Computed values

Formula, System, Functional, Remark, Surface energy [J/m2]
O3-NaScO2, "(11-20) surface, t_film = 9.4 Å", LDA, doubtful: it includes the strain energy of another functional's geometry, 1.7